Q: What does DFT (LDA) give for a neutral interstitial H atom (H_{i}) in RbKSe5 (Cm) (28-atom supercell, referenced to the pure elements) (remark: doubtful: it includes the strain energy of another functional's geometry)?
A: The defect formation enthalpy ΔHf is 0.29 eV.